Simulation summary

formula, space group, method, result
YTe, P6_3/mmc, r2SCAN+rVV10, resistivity times mean free path along worst axis 43.9 ×10⁻¹⁶ Ω m²
MoO(P2O7), C2/m, r2SCAN+rVV10, shear modulus 43.9 GPa; Young's modulus 107 GPa; Poisson ratio 0.22; density 3.60 g/cm³; hydrostatic bulk modulus 30.3 GPa; universal anisotropy index 5.6
Pd2AuIn2, Cmc2_1, r2SCAN, shear modulus 29.0 GPa; Young's modulus 80.4 GPa; Poisson ratio 0.39; density 11.7 g/cm³; hydrostatic bulk modulus 118 GPa; universal anisotropy index 0.68
CsV3[BP2O8(OH)2]2·2H2O, C2/m, HSE06, calculated band gap 2.96 eV
Na4U3MoN8, R-3m, r2SCAN, nearest neighbours (U–N) 2.21 Å; nearest neighbours (Mo–N) 2.26 Å; nearest neighbours (Na–N) 2.61 Å
Ba3Rh4In4, I-43m, r2SCAN, field gradient Vzz (In) -17.9 ×10²¹ V/m²; field gradient's asymmetry (In) 0.00; quadrupole coupling size (In) 334 MHz; highest NQR line (In) 55.7 MHz
Cd2PdF8, C2/m, r2SCAN + spin-orbit coupling, valence spin splitting 0.00 meV; valence spin splitting coefficient α 0.00 eV Å; conduction spin splitting 0.00 meV; conduction spin splitting coefficient α 0.00 eV Å
Sr2Rh4GaAs3, P-4m2, r2SCAN, states at the Fermi level 0.49 per eV per atom
Ba2AgPuO6, C2/m, r2SCAN shifted to the HSE06 gap, calculated onset above band gap 0.06 eV; onset of direct absorption at 10 per μm 2.47 eV; direct absorption at 589 nm 0.00 per μm; efficiency of an ideal solar cell 0.5 μm thick by direct absorption 15.2 %
C12H8Ca2O6, P21/c, r2SCAN + spin-orbit coupling, valence spin splitting 0.00 meV; valence spin splitting coefficient α 0.00 eV Å; conduction spin splitting 0.00 meV; conduction spin splitting coefficient α 0.00 eV Å
La4RhPt3, Pmm2, r2SCAN, colour CIELAB (L*) 75; colour CIELAB (a*) 0.00; colour CIELAB (b*) 1; colour CIELAB (C*) 1
CaYPdPt, Amm2, r2SCAN, field gradient Vzz (Ca) -0.88 ×10²¹ V/m²; field gradient's asymmetry (Ca) 0.36; quadrupole coupling size (Ca) 0.871 MHz; highest NQR line (Ca) 0.184 MHz; field gradient Vzz (Y) 3.79 ×10²¹ V/m²; field gradient's asymmetry (Y) 0.62